When SbTaS4 (P-6m2) is calculated with DFT (LDA), the E_f is -0.71 eV per atom.

We ran DFT-PBE on Cu2SnBi (P-6m2) and found that its E_f is 0.04 eV per atom.